## HBr-adsorbed Cu2O(111) (surface density 9.7 HBr nm⁻², no preadsorbed species), in-plane supercell area: 1.24 nm2
r2SCAN+rVV10 results
remark: a rebuilt layer, which a real surface needn't reach
shift of the vacuum level from the unmodified surface (against the potential deep in the slab): 0.19 eV

## hydroxylated β-Ga2O3(010), with 5.8 terminal OH and 5.8 bridging OH per nm², O atom (in CH3O; bonded to C, and to Ga of the surface; accepting an H bond from O) of the adsorbed product of the step OH* + MeOH → OMe* + H2O, coverage 0.73 per nm²
r2SCAN on r2SCAN+rVV10 geometries results
remark: the product may have lower forms
Bader charge of O (ground state): -1.24 e
Bader charge of O (with the core hole, counting its charge): -0.72 e
adsorbate's gain of Bader electrons with the core hole (which overstates the charge transfer): 0.28

## tantalum nitride (Ta2N) in #162, migration of the Br interstitial
r2SCAN results
remark: not checked against measurements; the lowest interstitial has a host atom off its site, which may take a high barrier to reach; in the undisturbed crystal it would dissolve less, bind to vacancies more strongly and perhaps move faster; the small cell strains the interstitial, raising its energy; the small cell strains the saddle, raising its energy; reaching this path from the most stable site may cost more
migration barrier for diffusion within the (001) plane (without zero-point energy): 0.65 eV
migration barrier for diffusion within the (001) plane (with zero-point energy): 0.64 eV

## IrAl in Pm-3m, Ag on Ir's site
optB86b-vdW on r2SCAN geometries results
remark: not checked against measurements
solution energy (against bulk Ag and bulk Ir): 2.14 eV

## SiH2Cl2* → SiHCl2* + H* on Si-terminated C54-TiSi2(111) with 15.4 F/nm² preadsorbed, periodic surface cell of 1.36 square nanometres
optB88-vdW//rev-vdW-DF2 results
remark: the same calculation in rev-vdW-DF2 missed its lab check on clean surfaces' barriers; the surface itself rearranges; the layer rearranges into a lower form than its reference; the layer has a lower arrangement that the search missed; counts from the reactant's rearranged layer; may include a further rebuilding of the surface
activation barrier from the adsorbed reactant: 1.50 eV

## Al-Sc compound Al2Sc in #227, unsupported 0.36-nm-thick nanosheet with (110) faces, made, 3-atomic-layer slab with two Al-terminated surfaces
r2SCAN results
remark: magnetic here, unlike the bulk, perhaps spuriously
density of states at the Fermi level: 0.542 states/(eV atom)

## HfSiO4 in I41/amd, Ti on Hf's site next to Y on Hf's site, charge 0, spin 1/2, about C1 symmetry, nucleus: O with 1 Si at 1.62 Å and 2 Hf at 2.20 to 2.26 Å, 4.53 Å from the atom with the most spin
r2SCAN on HSE06 geometries results
remark: in a test radical the isotropic part was over 25% off the all-electron value
isotropic ¹⁷O hyperfine coupling a: -3.60 MHz
axial ¹⁷O hyperfine coupling b (A∥ = a + 2b): -5.41 MHz

## initially clean Si(100)-p(2×2) (asymmetric dimers) with 8.5 Cl/nm² added, recoil ejection of Cl from the surface, outermost Cl atom with 1 Cl-Si bond to the surface, recoil along the outward surface normal, 1.18 nm² cell, 0 K
HSE06 on r2SCAN geometries results
remark: the same calculation in r2SCAN missed its lab check on differences between elements' cohesive energies
frozen-atom removal energy (to take neutral Cl far away with every atom frozen): 4.35 eV